[HSE06 hybrid DFT] Rb2GaH5 in I4mm: theoretical band gap = 2.5 eV
[DFT (PBEsol)] GaAl3As4 in P-43m, +1.5% biaxial strain in the (001) plane (remark: without LO-TO splitting): highest Γ-point phonon frequency = 368 cm⁻¹